| compound | symmetry | functional | enthalpy of formation [eV per atom] |
|---|---|---|---|
| Cs2CdGe3S8 | P2_12_12_1 | HSE06 hybrid DFT | -0.79 |